DFT results

Formula & Symmetry & Case & experimental value & Theory & Result \\
\hline
trigonal Ti₂NbO₆ & P3̄1m, no. 162 & - & - & WC & theoretical band gap 0.00 eV \\
MnAl & Pm-3m & spins parallel & MnAl (τ, P4/mmm): ordered moment 1.94 μB (for Mn) & GGA-PBEsol & density of states within about 0.4 eV of the Fermi level 0.979 states/eV per atom; spin polarisation near the Fermi level -75.44 %; largest spin moment on one atom 1.813 μB \\
trigonal PtCs₂F₆ & P3̄m1, no. 164 & - & - & B3LYP & theoretical band gap 5.05 eV \\
cubic NbKS₃ & Pm3̄m, no. 221 & - & - & GGA-PBEsol & volume 22.3 Å³ per atom \\
AlAsO4 & C2221 & - & - & HSE06 hybrid DFT & theoretical band gap 6.20 eV \\
trigonal Mo₃Ta₂C₂N₃ & P3m1, no. 156 & - & - & LAK & density of states within about 0.2 eV of the Fermi level 0.187 states/eV per atom \\
tetragonal AuFe₂WN & P4/mmm, no. 123 & lattice fixed to that of CrFe₂AuN & - & mBEEF & density of states within about 0.2 eV of the Fermi level 0.605 states/eV per atom; spin polarisation near the Fermi level -53.05 %; largest spin moment on one atom 2.633 μB \\
CsLiHgTe2 & I-4m2 & - & - & AM05 & volume 33.3 Å³ per atom \\
monoclinic IrCuI₆ & C2/m, no. 12 & - & - & rev-vdW-DF2 & volume 32.0 Å³ per atom \\
cubic CS₂ & Pa3̄, no. 205 & - & - & SCAN & theoretical smallest direct gap 3.528 eV \\
rhombohedral AlIn₂TiO₆ & R3, no. 146 & -1% equibiaxial strain in (0001) & - & r2SCAN meta-GGA & lattice constant a 5.202 Å; lattice constant c 13.89 Å; density 6.132 g/cm³; mean distance to the nearest neighbour 1.968 Å; shortest distance from In to its first shell of neighbours 2.110 Å; longest distance from In to its first shell of neighbours 2.302 Å \\
rhombohedral MgGaInO₄ & R3m, no. 160 & - & - & HSE03 & theoretical smallest direct gap 3.619 eV \\